Simulation summary

## Ta(110) whose terrace holds 7.3 F atoms per nm², etch step *TaOF2 + *F → TaOF3(g) (the Ta is an adatom, and takes F from the terrace), 1.23 nm² cell
r2SCAN+rVV10 results
remark: the saddle may be that of another motion
tantalum-fluorine distance in the transition-state geometry, for the bond that forms: 3.20 Å
r(Ta-F) at the TS, bond broken: 3.12 Å
ν<sub>imag</sub> of the transition state (lower bound): 53 cm⁻¹

## amorphous Ta<sub>2</sub>O<sub>5</sub> surface bearing 4.7 OH per square nanometer, etch step *Ta + *OH + HF(g) + HF(g) → *Ta-F + HF(g) + H2O(g) (HF turning OH into H2O, with a second HF as the proton's relay), at a site with one Ta that starts bonded to O at 1.88, O at 1.89, O at 1.90, O at 1.91 and O at 2.05 Å, 1.27 nm² cell
r2SCAN+rVV10 results
remark: one patch of a glass that a learned potential made; the surface is metastable, as it has a lower form
Ta-F distance at the transition state (a bond that the reaction forms): 2.90 Å
F-H distance at the transition state (a bond that the reaction forms): 1.56 Å
O-H distance at the transition state (a bond that the reaction forms): 1.49 Å
F···H distance in the TS, shorter of the two bonds that break: 0.96 Å
F-H bond length at the saddle point, longer of two broken bonds: 0.98 Å
scissile O–Ta bond length in the transition structure: 1.97 Å